DFT results

| formula | system | theory | remark | ALD window start temperature (temperature scan 50 to 400 °C) [°C] |
|---|---|---|---|---|
| thermal ALD of rhodium on the (111) surface of rhodium by sequential exposure to [Rh(η5-C5H4Et)(η4-1,3-cyclohexadiene)] and H2O2 | doses: 10 Pa for 2 s then 100 Pa for 10 s, with 5 s purges, chd: 1,3-cyclohexadiene | a mean-field microkinetic model on rev-vdW-DF2 (worse than guessing on published processes) | this model missed its lab check; depends on steps whose barriers are unknown; the model has no sink for the precursor's carbon, so any that stays limits growth; rests on which adsorbates are assumed to crowd each other; the precursor may go on decomposing, so the real window may end far lower; the film may be impure | 200 |
| thermal ALD of Ru on the Ru(0001) surface from bis(ethylcyclopentadienyl)ruthenium(II) and HCOOH | doses: 10 Pa for 2 s then 100 Pa for 10 s, with 5 s purges | a mean-field microkinetic model on rev-vdW-DF2 (worse than guessing on published processes) | this model missed its lab check; the model has no sink for the precursor's carbon, so any that stays limits growth; rests on which adsorbates are assumed to crowd each other; the precursor may go on decomposing, so the real window may end far lower; the film may be impure | 400 |